Computed values

Within PBEsol, a neutral Ga-on-As antisite (site 1 of 3) in Ga6NP2As3 [#5] (36-atom cell, from the pure elements) is found to have a ΔEf of 1.86 eV. Within r²SCAN, Hf substituting for Ta in TaCu3Zn2 [P4/mmm] (1 in 4) is found to have a density of states N(E) averaged over approximately EF ± 0.4 eV of 0.422 states/eV per atom. Within PET-OMat-S (machine-learned potential), the (110) facet of Ag4Zn5Al [#123] (7.9 Å film) is found to have a surface energy σ of 0.85 J/m². Within r²SCAN, the (11-20) facet of Cd4ZnSSe4 [#160] (4.2 Å film) is found to have a surface energy σ of 0.31 J/m². Within PET-OMat-S (machine-learned potential), Se-site Te (site 2 of 5) in Zr2Sn2S3Se5 [#156] (1 in 20) (remark: doubtful: it includes the strain energy of another functional's geometry) is found to have a substitutional energy of 0.70 eV. The (100) facet of Ga2AlP3 [#5] (17.3 Å film) was studied in r²SCAN, where its surface energy σ equals 1.01 J/m². The (10-11) facet of ilmenite-type MgGeO3 [#148] (12.3 Å film) was studied in PBEsol, where its surface energy σ equals 1.70 J/m². P substituting for C (site 1 of 7) in Nb2W2Mo3C7 [P3m1] (4.76% P) was studied in r²SCAN, where its lattice parameter a equals 2.965 Å, its unit-cell edge length c equals 20.03 Å, its mean dopant–neighbour distance over the 6 closest atoms equals 2.337 Å and its atomic volume change ΔΩ/Ω0 equals 1.853 %. Within r2SCAN+D3(BJ), a neutral O interstitial in RbO8 [P4/mmm] (36-atom cell) is found to have a density of states N(E) averaged over approximately EF ± 0.4 eV of 0.599 states/eV per atom. Within r2SCAN+D3(BJ), InGeTe3 [#162] is found to have a bulk elastic modulus of 26 GPa. The (110) facet of NiBi2 [#205] (9.2 Å film) was studied in MACE-MPA-0 (machine-learned potential), where its surface energy σ equals 0.36 J/m². Within optB88-vdW, Nb4Pd3Pt9 [Cm] (remark: doubtful: it includes the strain energy of another functional's geometry) is found to have a formation energy referenced to the Pmmn phases of NbPt3 and NbPd3 of -16.79 meV per atom.